First-principles data

With HSE06-D3(BJ)//r2SCAN+rVV10, we obtain for the etch step (*N)2(*NH)Si(SH) + HF(g) + H2O(g) → (*N)2(*NH)SiF + H2O(g) + H2S(g) (HF replacing SH, with H2O as the proton's relay) on β-Si3N4(0001) with 6.0 NH2 and 6.0 NH per nm² (1.50 nm² cell) a computed gap of the thin slab with its surface states (before the step) of 4.36 eV, a highest occupied level of the slab (before the step, relative to vacuum) of -5.16 eV, a lowest unoccupied level of the slab (before the step, relative to vacuum) of -0.80 eV, a computed gap of the thin slab with its surface states (at the transition state) of 4.29 eV, a computed gap of the thin slab with its surface states (after the step, with any gaseous product gone) of 4.30 eV and a highest occupied level of the slab (after the step, with any gaseous product gone, relative to vacuum) of -5.04 eV.